Task: estimate the hybrid DFT (HSE06) result for K2PtP2 [Cmcm, no. 63].
Answer: computed least direct gap 1.37 eV

Task: estimate the DFT (PBEsol) result for Rh3Pb2Se2 [R-3m, no. 166].
Answer: coherence length without defects 682 nm, product of λ and the phonons' mean square energy 98 meV², London penetration depth without defects 84 nm and logarithmic mean energy of the phonons that couple 10.8 meV

Q: What does PBEsol with the coupling to phonons give for Ag2Hg [Immm]?
A: The Sommerfeld coefficient γ is 2.51 mJ/(mol K²).

Q: What does r2SCAN+rVV10 give for In2Sn17 [P-1]?
A: The density is 7.30 g/cm³, the energy above competing phases is 65 meV/atom, the cohesive energy is 3.31 eV/atom and the states at Fermi level is 0.44 per eV per atom.

Q: What does DFT (r2SCAN) give for Li2GeO3 [Cmc21, no. 36]?
A: The energy of formation is -2.1 eV per atom.

Task: estimate the r2SCAN+rVV10, from the optical spectrum result for rock-salt ThSe.
Answer: plasma energy of the free electrons 5.47 eV

Task: estimate the DFT (PBEsol) result for LiLaGeSe4 [P21, no. 4].
Answer: energy of formation -1.1 eV per atom

Q: What does r2SCAN+rVV10 give for ZrTe2I2 [C2/m, no. 12]?
A: The mean electron mass is 0.47 electron masses.

Task: estimate the r2SCAN+rVV10 result for B2 PdBe [Pm-3m, no. 221].
Answer: density 8.69 g/cm³, energy above competing phases -43 meV/atom, cohesive energy 4.74 eV/atom and states at Fermi level 0.46 per eV per atom
In experiments on it, the density is 8.54 g/cm³ (X-ray density).

Q: What does r2SCAN+rVV10 give for LiBI4 [I-4, no. 82] (remark: without LO-TO splitting)?
A: The top optical phonon is 506 cm⁻¹.

Task: estimate the Boltzmann equation in PET-MAD, on a structure that the potential relaxed and DFT didn't result for LaAlTeO6 [P312, no. 149] (temperature: 300).
Answer: share of the lattice thermal conductivity that is tunnelling between modes at 300 K by the Boltzmann equation in a learned potential 2 %, share of the heat-carrying phonons' scattering that is by four-phonon collisions at 300 K by the Boltzmann equation in a learned potential 4 % and free path beyond which half of the heat is carried at 300 K by the Boltzmann equation in a learned potential 31.9 nm

Task: estimate the vdW-DF-cx result for Te5I2 [R-3m, no. 166].
Answer: density 6.27 g/cm³ and states at Fermi level 0.03 per eV per atom

Q: What does r2SCAN+rVV10 give for Ba2S3 [Ibam, no. 72]?
A: The computed Kane energy of the transition across the least direct gap is 0.00 eV.

Q: What does r2SCAN+rVV10 give for K2CuGaP2 [Pmma, no. 51]?
A: The energy of formation is -0.5 eV per atom.

Task: estimate the DFT (r2SCAN) result for CuTi2N3 [R-3m, no. 166].
Answer: net moment 0.0 μB per atom

Task: estimate the DFT (r2SCAN) result for antifluorite K2PtCl6.
Answer: density 3.43 g/cm³, energy above competing phases -140 meV/atom and cohesive energy 3.15 eV/atom
Experiment gives it a density of 3.499 g/cm³ (cubic, 297 K).

Q: What does hybrid DFT (HSE06) give for Cs4Au2BiP [Amm2, no. 38]?
A: The computed band gap is 1.5 eV.

Q: What does DFT (r2SCAN) give for SrCaSn [Pnma, no. 62]?
A: The net moment is 0.0 μB per atom.

Q: What does DFT (r2SCAN) give for ThPa3Co4Sn4 [I-42m, no. 121]?
A: The volume is 22 Å³ per atom.

Q: What does DFT (r2SCAN) give for PbSnS2 [Pmc21, no. 26]?
A: The volume is 26 Å³ per atom.

Task: estimate the DFT (r2SCAN) result for CaCu2Ge2 [I4/mmm, no. 139].
Answer: phonon-limited resistivity at 300 K along the best direction 7.24 μΩ cm, ratio of the highest to the lowest resistivity by direction 1.67, phonon-limited resistivity at 77 K by Ziman's formula in r2SCAN 1.61 μΩ cm, rise of the phonon-limited resistivity with temperature at 300 K in r2SCAN 0.36 % per K, Drude lifetime of the electrons at 300 K in r2SCAN 13.8 fs and plasma energy in r2SCAN 5.99 eV

Task: estimate the r2SCAN+rVV10 result for Li2Si6O13 [Aem2, no. 39].
Answer: net moment 0.0 μB per atom

Task: estimate the r2SCAN+rVV10 result for Ba2InO3Br [P4/nmm, no. 129].
Answer: energy of formation -2.6 eV per atom

Task: estimate the r2SCAN+rVV10 result for RbSi4(SeH)3Se7 [P1, no. 1].
Answer: computed least direct gap 2.97 eV

Q: What does HSE06+D3 give for Na3Li3Te2F2 [R-3m, no. 166]?
A: The energy of formation is -1.9 eV per atom.

Q: What does DFT (r2SCAN) give for YInO3 [P63cm]?
A: The net moment is 0.0 μB per atom.

Task: estimate the r2SCAN+rVV10 result for CsBa2HfS4Cl [I4/mcm, no. 140].
Answer: highest vibration at Γ, without the longitudinal shift 406 cm⁻¹, scattering efficiency of the strongest Raman line between 120 and 400 cm⁻¹ 83.3 10⁻⁹ per cm and steradian, scattering efficiency of all the Raman lines between 120 and 400 cm⁻¹, longitudinal ones aside 189.3 10⁻⁹ per cm and steradian and share of the strongest Raman line between 120 and 400 cm⁻¹ in the spectrum's area 18 %

Q: What does DFT (r2SCAN) give for CaGaAl [P-6m2]?
A: The net moment is 0.0 μB per atom.

Q: What does DFT (r2SCAN) give for Na2SrTa2O7 [I4/mmm, no. 139]?
A: The density-of-states mass of the electrons is 1.19 mₑ, the electron mass in the lightest direction is 0.31 mₑ, the electrons' distance to the next band at their edge is 0.10 eV, the density-of-states mass of the holes is 4.68 mₑ, the hole mass in the lightest direction is 2.66 mₑ and the hole mass in the heaviest direction is 7.72 mₑ.

Task: estimate the r2SCAN+rVV10 result for Ca4BiBr5 [Cmmm, no. 65].
Answer: net moment 0.0 μB per atom

Task: estimate the r2SCAN, of the electrons alone, at long wavelengths result for NaGaTe2 [I4/mcm, no. 140].
Answer: birefringence 0.481 and refractive index 2.892

Task: estimate the hybrid DFT (HSE06) result for PbBiO2I [Cmcm, no. 63].
Answer: energy of formation -1.1 eV per atom